Calculated properties

With r2SCAN+rVV10, we obtain for NaAuTe in P6₃/mmc a 5d orbital population per Au atom (occupied states) of 9.7, a centroid of the occupied Au 5d PDOS (E_F = 0) of -4.59 eV, a 5s orbital population per Te atom (occupied states) of 1.8, a centroid of the occupied Te 5s PDOS (E_F = 0) of -12.12 eV, a 5p orbital population per Te atom (occupied states) of 4.8 and a centroid of the occupied Te 5p PDOS (E_F = 0) of -3.43 eV.

Calculations on Mg₁₆TaAl₁₂ in I4̄3m with DFT-r2SCAN yield a 5d orbital population per Ta atom (occupied states) of 4.3, a centroid of the occupied Ta 5d PDOS (E_F = 0) of -2.01 eV, a 3p orbital population per Al atom (occupied states) of 3.0 and a centroid of the occupied Al 3p PDOS (E_F = 0) of -3.43 eV.

With DFT-r2SCAN, we obtain for Mg5In3 in Fmmm a 5s orbital population per In atom (occupied states) of 1.5, a centroid of the occupied In 5s PDOS (E_F = 0) of -5.45 eV, a 5p orbital population per In atom (occupied states) of 3.1 and a centroid of the occupied In 5p PDOS (E_F = 0) of -2.78 eV.

Calculations on CoNiRhPt in I4̄m2 with DFT-r2SCAN yield a 3d orbital population per Co atom (occupied states) of 7.5, a centroid of the occupied Co 3d PDOS (E_F = 0) of -3.13 eV, a 3d orbital population per Ni atom (occupied states) of 8.7, a centroid of the occupied Ni 3d PDOS (E_F = 0) of -2.09 eV, a 4d orbital population per Rh atom (occupied states) of 8.3 and a centroid of the occupied Rh 4d PDOS (E_F = 0) of -2.87 eV.